First-principles data

GLLB-SC predicts that Ge3Si5 (P-43m, cubic) (-2.4% biaxial strain parallel to (111)) has an electron effective mass of 0.31 m_0. DFT (PBE) predicts that WC-type HfS has a cell volume per atom of 17 Å³/atom. DFT (PBEsol) gives Au3BiIn (P2/m, monoclinic) ((001)-plane biaxial strain: -3%, cell clamped out of plane) (remark: doubtful: the k-mesh, or the interpolation on it, may be too coarse) a N(E) within ~0.2 eV of E_F of 0.312 states/eV per atom. r2SCAN meta-GGA gives O6RuSr2Zr (P4/mmm, tetragonal) (10 GPa) (remark: doubtful) a N(E) within ~0.2 eV of E_F of 0.179 states/eV per atom and a spin polarization ratio near the Fermi energy of -90.19 %. LDA+U gives Bi2O6PbTi (R3, rhombohedral) (-1% biaxial strain parallel to (0001)) a directional harmonic mean hole mass ⟨1/m_h*⟩⁻¹ of 1.022 m_0, an E_strain of 1.790 meV/atom and a mean biaxial stress (tension positive) of -1.902 GPa. HSE06@PBE predicts that AlInSb2 (R3m, rhombohedral) (1.5 GPa) has a calculated E_g (direct) of 1.007 eV. HSE06 hybrid DFT gives a 2D sheet of GeSSe (-0.8% in-plane biaxial strain) (remark: doubtful: the step to a band edge, which was taken from another method's bands, may not hold here) an ionization energy of 5.8 eV. SevenNet-l3i5 (machine-learned potential) gives CoMoNiSi6 (I4mm, tetragonal) (remark: without LO-TO splitting) a top zone-centre optical mode of 422 1/cm. DFT (PBEsol) predicts that AlHfN2YZr3 (P3m1, trigonal) has a ρ of 7.105 g/cm3, a mean NN distance of 2.456 Å, an a-axis lattice constant of 3.238 Å, a c-axis lattice parameter of 15.34 Å and an average distance from the Y site to its 12 nearest neighbors of 3.337 Å. MACE-MPA-0 (machine-learned potential) gives Co2Fe2NiPt (P4mm, tetragonal) a cell volume per atom of 12 Å³/atom. MACE-MPA-0 (machine-learned potential) gives a 2D sheet of PtSSe an average in-plane Young's modulus of the sheet of 59.66 N/m. DFT (PBEsol) gives a 2D sheet of BrOV (+4% uniaxial strain along the shortest lattice vector) a total magnetic moment per atom of 0.7 Bohr magnetons per atom. DFT (PBEsol) gives anatase-type O2Sn a lowest optical phonon frequency at Γ (imaginary shown as negative) of 145.9 1/cm and a direction-averaged optical dielectric constant of 4.189. Measurements on O2Sn (rutile, P42/mnm) find an electronic permittivity of 3.92 (low temperature). r2SCAN meta-GGA predicts that CoGa5In5La2 (I-4m2, tetragonal) (-1% biaxial strain parallel to (100)) has a N(E) within ~0.4 eV of E_F of 0.298 states/eV per atom, an E_strain of 1.203 meV/atom and a mean biaxial stress (tension positive) of -0.967 GPa. DFT (PBEsol) predicts that Co3NiGe4 (R3) has a cell volume per atom of 12 Å³/atom. DFT-LDA predicts that Pb2CaI6 (P3m1) (-0.75% biaxial strain in the (0001) plane) has an electron effective mass of 0.30 m_0. DFT (PBEsol) gives O6Pb2ScTa (Amm2, orthorhombic) an incompressibility of 120 GPa. DFT (PBE) predicts that N5Nb2Ru3 (R-3m, rhombohedral) (using the Ti3Nb2N5 cell parameters) has a spin polarization ratio near the Fermi energy of -14.87 %. DFT-LDA predicts that C2Cs2Pt (P-3m1, trigonal) has a calculated energy gap of 1.2 eV. DFT (PBEsol) gives CFe4SnTi2 (P4/mmm, tetragonal) (5 GPa) a calculated energy gap of 0.0 eV. r2SCAN meta-GGA gives TiMoC2 (R-3m) (-1.2% uniaxial strain along [0001]) an a-axis lattice constant of 3.064 Å, a c-axis lattice parameter of 14.97 Å, a ρ of 6.871 g/cm3, a mean NN distance of 2.160 Å, a minimum first-shell distance around C of 2.155 Å and a distance from carbon to the furthest atom in its first coordination sphere of 2.174 Å. r2SCAN meta-GGA predicts that CoMnPb2Y2 (P-4m2, tetragonal) has a total magnetic moment per atom of 0.9 Bohr magnetons per atom. SevenNet-l3i5 (machine-learned potential) predicts that AuCu2In (F-43m, cubic) has an elastic stiffness constant C11 of 89.77 GPa, an elastic stiffness constant C12 of 116.9 GPa and an elastic stiffness constant C44 of 12.91 GPa. PET-OMat-S (machine-learned potential) predicts that CoFe7Ni5Pt (P4mm, tetragonal) has a Voigt–Reuss–Hill shear modulus of 90.59 GPa, an isotropic Young's modulus in the Voigt–Reuss–Hill (VRH) scheme of 221.1 GPa, an elastic stiffness constant C11 of 292.9 GPa, an elastic stiffness constant C12 of -7.58 GPa, an elastic stiffness constant C13 of 100.7 GPa and an elastic stiffness constant C33 of 215.0 GPa. DFT (PBE) gives wurtzite GeSi (P63mc, hexagonal) a calculated energy gap of 0.4 eV. In experiments on Si0.5Ge0.5 (alloy, amorphous), the optical gap is 1.43 eV (film, hydrogenated a-Si,Ge:H, about 50 at.% Ge, magnetron sputtered, Tauc plot). DFT (PBEsol) gives AlO2Rb (Fd-3m, cubic) a calculated energy gap of 3.4 eV. DFT (PBEsol) predicts that CoCuOSe (R3m, rhombohedral) (remark: doubtful) has a directional harmonic mean hole mass ⟨1/m_h*⟩⁻¹ of 3.436 m_0. DFT (PBE) gives Co4GeSi3 (Pm, monoclinic) (remark: doubtful: it includes the strain energy of another functional's geometry) a ΔE_f of -0.4 eV per atom. PET-OMAD-S (machine-learned potential) gives HfO5W (Pmn21, orthorhombic) (uniaxial [001] strain of -0.5%) an E_strain of 0.231 meV/atom and a uniaxial stress (tension positive) of -0.996 GPa. SCAN gives AsGaInN (R3m, rhombohedral) (remark: doubtful) a mean Fermi velocity ⟨v_F⟩ of 3.661 10⁵ m/s. MACE-MPA-0 (machine-learned potential) gives Al4NPAs2 (R3m) a ΔE_f of -0.5 eV per atom. r²SCAN+D3(BJ) gives WNb3Se7Te (P3m1) (+0.75% biaxial strain in the (0001) plane) a cell volume per atom of 23 Å³/atom.